First-principles data

| compound | system | functional | remark | XPS chemical shift ΔE_b of the O 1s level relative to its mean in the defect-free film [eV] |
|---|---|---|---|---|
| low-density amorphous structure of InGaZnO4 at 5.24 grams per cubic centimetre | O atom (of a hydroxyl; neighbours Zn at 1.97 Å (which has 4 O), In at 2.22 Å (5 O), In at 2.46 Å (3 O); H at 0.975 Å; 0.97 Å from the defect) at interstitial H (charge -1; as a hydroxyl; nearest metals Zn at 2.5 Å, In at 2.5 Å, In at 2.6 Å, Zn at 2.6 Å and In at 3.6 Å) | HSE06 ΔSCF on r²SCAN geometries | a learned potential made the glass; metals trap two of the electrons, and in HSE06 such forms are almost never as stable as charge +1; includes a lasting rearrangement of the glass; without the cell's charged background, about 0.2 eV higher per unit of positive charge | 1.05 |